Calculated properties

According to PBE, NbWO₅ [I4mm] (remark: without LO-TO splitting) has a highest zone-center phonon of 932 cm-1. At the SevenNet-0 (machine-learned potential) level, GaAlP2 [R3m] (remark: without LO-TO splitting) shows a highest zone-center phonon of 374 cm-1. According to MACE-MPA-0 (machine-learned potential), Pb₂Sn₂SeTe₃ [P4/mmm] (remark: without LO-TO splitting) has a highest zone-center phonon of 137 cm-1. At the r2SCAN+D3(BJ)-ATM level, GaAl₃As₄ [Amm2] (-3% uniaxial strain along [100]) (remark: without LO-TO splitting) shows a highest zone-center phonon of 401 cm-1. According to PBE, GeCO4 [F-43m] (remark: without LO-TO splitting) has a highest zone-center phonon of 1232 cm-1. According to PBE+D3(BJ), LaAlO₃ [P3m1] (remark: without LO-TO splitting) has a highest zone-center phonon of 718 cm-1. At the SevenNet-0 (machine-learned potential) level, TiN (-2.4% uniaxial strain along [111]) (remark: without LO-TO splitting) shows a highest zone-center phonon of 511 cm-1. At the PBEsol level, LaYO3 [P3m1] (remark: without LO-TO splitting) shows a highest zone-center phonon of 492 cm-1.